At the LC-ωPBE level, SnPb3S8 (space group R-3) (remark: doubtful: it includes the strain energy of another functional's geometry) shows an excess enthalpy over a mechanical mixture of Pa-3 PbS2 and Pa-3 SnS2 of 0.587 meV/atom.